Crystal; Space group; Method; Remark; Highest-frequency Γ mode without LO–TO splitting [1/cm]
Na2(NO2)(NO3); C2, monoclinic; r²SCAN; without LO-TO splitting; 1399